First-principles data

Compound, Space group, measured, Method, Result
Ba4TiSb4, P4_2/nmc, -, r2SCAN+rVV10, gap slope with pressure -31.2 meV/GPa; calculated gap slope with log volume 1.06 eV; calculated least direct gap slope with log volume 1.02 eV; hydrostatic bulk modulus 34.1 GPa
C12H10I3N2Sb, P-1, -, r2SCAN+rVV10, gap slope with pressure -133 meV/GPa; calculated gap slope with log volume 1.50 eV; calculated least direct gap slope with log volume 1.27 eV; hydrostatic bulk modulus 11.3 GPa
CsNaC2, Pbcm, -, DFT-r2SCAN, gap slope with pressure -58.7 meV/GPa; calculated gap slope with log volume 1.35 eV; calculated least direct gap slope with log volume 1.24 eV; hydrostatic bulk modulus 22.9 GPa
Li-natrolite (Li2Al2Si3O10·2H2O), -, -, DFT-r2SCAN, gap slope with pressure 104 meV/GPa; calculated gap slope with log volume -4.40 eV; calculated least direct gap slope with log volume -4.40 eV; hydrostatic bulk modulus 42.3 GPa
La3YO6, R-3, -, DFT-r2SCAN, gap slope with pressure 21.9 meV/GPa; calculated gap slope with log volume -2.73 eV; calculated least direct gap slope with log volume -2.59 eV; hydrostatic bulk modulus 125 GPa
Zn2(O2)F4, C2/m, -, r2SCAN+rVV10, gap slope with pressure 172 meV/GPa; calculated gap slope with log volume -4.20 eV; calculated least direct gap slope with log volume -2.33 eV; log moment slope with log volume -0.02; hydrostatic bulk modulus 24.5 GPa
MnInF4, P-1, -, r2SCAN+U, gap slope with pressure 30.4 meV/GPa; calculated gap slope with log volume -2.68 eV; log moment slope with log volume 0.01; hydrostatic bulk modulus 88.1 GPa
K2PtC2, P-3m1, -, DFT-r2SCAN, gap slope with pressure 31.0 meV/GPa; calculated gap slope with log volume -0.92 eV; calculated least direct gap slope with log volume -0.99 eV; hydrostatic bulk modulus 29.6 GPa
BaCaSn, P4/nmm, -, DFT-r2SCAN, gap slope with pressure -68.9 meV/GPa; calculated gap slope with log volume 1.97 eV; calculated least direct gap slope with log volume 1.97 eV; hydrostatic bulk modulus 28.5 GPa
Tl3WF7, R3m, -, r2SCAN+U, gap slope with pressure 60.6 meV/GPa; calculated gap slope with log volume -1.94 eV; calculated least direct gap slope with log volume -2.99 eV; log moment slope with log volume 0.01; hydrostatic bulk modulus 32.0 GPa
K7Ta(SO4)6, R-3, -, DFT-r2SCAN, gap slope with pressure -19.8 meV/GPa; calculated gap slope with log volume 0.54 eV; calculated least direct gap slope with log volume 0.56 eV; hydrostatic bulk modulus 27.0 GPa
double perovskite La2FeCrO6, P2_1/c, -, r2SCAN+U, gap slope with pressure 0.9 meV/GPa; calculated gap slope with log volume -0.16 eV; calculated least direct gap slope with log volume 0.00 eV; log moment slope with log volume 0.22; hydrostatic bulk modulus 179 GPa
Ba3Y2O6, Pbam, -, DFT-r2SCAN, gap slope with pressure -17.5 meV/GPa; calculated gap slope with log volume 1.41 eV; calculated least direct gap slope with log volume 1.08 eV; hydrostatic bulk modulus 80.4 GPa
CuCoGeS4, Imma, -, DFT-r2SCAN, gap slope with pressure 8.8 meV/GPa; calculated gap slope with log volume -0.94 eV; calculated least direct gap slope with log volume -0.86 eV; hydrostatic bulk modulus 107 GPa
Al2SeS2, I41md, -, r2SCAN+rVV10, gap slope with pressure -33.3 meV/GPa; calculated gap slope with log volume 1.11 eV; calculated least direct gap slope with log volume 2.32 eV; hydrostatic bulk modulus 33.3 GPa
Rb2MoO2S2, C2/c, -, r2SCAN+rVV10, gap slope with pressure -116 meV/GPa; calculated gap slope with log volume 2.15 eV; calculated least direct gap slope with log volume 1.07 eV; hydrostatic bulk modulus 18.6 GPa
CsAg3SeS, P3m1, -, r2SCAN+rVV10, gap slope with pressure -129 meV/GPa; calculated gap slope with log volume 1.32 eV; calculated least direct gap slope with log volume -0.52 eV; hydrostatic bulk modulus 10.3 GPa
ScZrV2O6, P1, -, r2SCAN+U, gap slope with pressure -7.9 meV/GPa; calculated gap slope with log volume 1.47 eV; calculated least direct gap slope with log volume 1.41 eV; log moment slope with log volume 0.24; hydrostatic bulk modulus 185 GPa
AgP3O9, C222_1, -, DFT-r2SCAN, gap slope with pressure 36.2 meV/GPa; calculated gap slope with log volume -2.16 eV; calculated least direct gap slope with log volume -2.04 eV; log moment slope with log volume -0.63; hydrostatic bulk modulus 59.5 GPa
YAlO3, R-3c, YAlO3 (Pnma): bulk modulus = 192 GPa, DFT-r2SCAN, gap slope with pressure 7.3 meV/GPa; calculated gap slope with log volume -1.54 eV; calculated least direct gap slope with log volume -1.60 eV; hydrostatic bulk modulus 210 GPa
C2H6N4NaO4P, C2/c, -, r2SCAN+rVV10, gap slope with pressure -84.3 meV/GPa; calculated gap slope with log volume 1.96 eV; calculated least direct gap slope with log volume 1.80 eV; hydrostatic bulk modulus 23.3 GPa
CuNiFe2Cr8S16, R3m, -, DFT-r2SCAN, gap slope with pressure 0.3 meV/GPa; calculated gap slope with log volume -0.03 eV; log moment slope with log volume 0.54; hydrostatic bulk modulus 93.9 GPa
Sr2Ca(PO4)2, R-3m, -, DFT-r2SCAN, gap slope with pressure 58.5 meV/GPa; calculated gap slope with log volume -5.90 eV; calculated least direct gap slope with log volume -5.39 eV; hydrostatic bulk modulus 101 GPa
RbCdB3O6, C2/c, -, DFT-r2SCAN, gap slope with pressure 74.0 meV/GPa; calculated gap slope with log volume -3.02 eV; calculated least direct gap slope with log volume -3.49 eV; hydrostatic bulk modulus 40.8 GPa
Ba2FeSbS5, Pnma, -, r2SCAN+rVV10, gap slope with pressure -38.6 meV/GPa; calculated gap slope with log volume 1.29 eV; calculated least direct gap slope with log volume 1.25 eV; log moment slope with log volume 0.13; hydrostatic bulk modulus 33.4 GPa
SrFeTeO6, C2, -, r2SCAN+U, gap slope with pressure 6.8 meV/GPa; calculated gap slope with log volume -0.62 eV; calculated least direct gap slope with log volume -0.53 eV; log moment slope with log volume 0.16; hydrostatic bulk modulus 91.9 GPa
Cu(AsF6)F, Imma, -, DFT-r2SCAN, gap slope with pressure -6.7 meV/GPa; calculated gap slope with log volume 0.07 eV; calculated least direct gap slope with log volume 0.17 eV; log moment slope with log volume -0.02; hydrostatic bulk modulus 9.9 GPa
gasparite-(Ce) (CeAsO4), -, -, r2SCAN+U, gap slope with pressure -4.3 meV/GPa; calculated gap slope with log volume 0.46 eV; calculated least direct gap slope with log volume 0.37 eV; log moment slope with log volume 0.04; hydrostatic bulk modulus 107 GPa
KB3H8, Cmcm, -, DFT-r2SCAN, gap slope with pressure -79.8 meV/GPa; calculated gap slope with log volume 0.98 eV; calculated least direct gap slope with log volume 1.90 eV; hydrostatic bulk modulus 12.3 GPa
Mn2SnO4, Imma, -, r2SCAN+U, gap slope with pressure 5.6 meV/GPa; calculated gap slope with log volume -0.81 eV; calculated least direct gap slope with log volume -0.46 eV; log moment slope with log volume 0.11; hydrostatic bulk modulus 143 GPa
CsMnSb, P4/nmm, -, r2SCAN+rVV10, gap slope with pressure -99.4 meV/GPa; calculated gap slope with log volume 2.20 eV; calculated least direct gap slope with log volume 2.20 eV; log moment slope with log volume 0.14; hydrostatic bulk modulus 22.2 GPa
CuCrW2O8, C2/c, -, r2SCAN+U, gap slope with pressure 1.9 meV/GPa; calculated gap slope with log volume -0.32 eV; calculated least direct gap slope with log volume -0.29 eV; log moment slope with log volume 0.18; hydrostatic bulk modulus 168 GPa